| Formula | Method | Magnetization M [Bohr magnetons per atom] |
|---|---|---|
| natisite-type Li2VSiO5 | r²SCAN+U | 0.00 |